hydroxylated monoclinic HfO2(-111), with 2.3 terminal OH and 2.3 bridging OH per nm², surface Hf atom (bonded to 6 O, and to O of the adsorbate; 1.7 Å below the adsorbate-free surface's top heavy atom; one of 3 alike) beside intact adsorbed dicobalt hexacarbonyl tert-butylacetylene, coverage 0.76 per nm² | r²SCAN on r²SCAN+rVV10 geometries | Bader charge on Hf in the ground state: 2.66 e | full span of initial-state Hf 4f7/2 XPS shifts within the set of like atoms (highest − lowest): 0.13 eV